Simulation summary

With r2SCAN+rVV10, we obtain for CsNd₃Te₄ (space group P6₃/mmc) (remark: 4f moments left out) a total magnetic moment per atom of 0.00 μB/atom. With derived from HSE06, and from the study of self-trapping (r2SCAN, with the carrier's self-interaction removed), with any spin-orbit correction, we obtain for InAlCl₄ (space group P2₁/c) a calculated separation of the self-trapped hole level from the CBM (any SOC correction included in the gap) of 2.01 eV. Calculations on K₂BiNbO₆ (space group R3) with r2SCAN yield a B_0 of 70 GPa. With r2SCAN, we obtain for CsScAl₄CTe₂Se₄ (space group I4̄m2) a formation energy of -0.99 eV per atom. Calculations on Bi4Mo2O11(O2) (space group P1) with r2SCAN+rVV10 yield a formation energy of -1.62 eV per atom. With r2SCAN, we obtain for CsTa₂S₄ (space group Pmmn) a formation energy of -1.43 eV per atom. Calculations on ThAgAsO (space group P4/mmm) with HSE06 yield a calculated VBM–CBM gap of 0.00 eV. With r2SCAN, we obtain for GdAlO₃ (space group Pnma) a site magnetic moment (max.) of 6.86 Bohr magnetons, a spontaneous magnetization of 0.00 T and an energy of the lowest non-ferromagnetic order relative to the ferromagnetic state of -3 meV per magnetic atom.